Simulation summary

Crystal  Space group  Theory  Mixing energy relative to Mg<sub>2</sub>CdZnSe<sub>4</sub> and Mg<sub>2</sub>CdZnS<sub>4</sub> in the Amm2 structure [meV atom⁻¹]
ordered Mg<sub>0.5</sub>Cd<sub>0.25</sub>Zn<sub>0.25</sub>Se<sub>0.25</sub>S<sub>0.75</sub>  #6  DFT-HSE06  7.203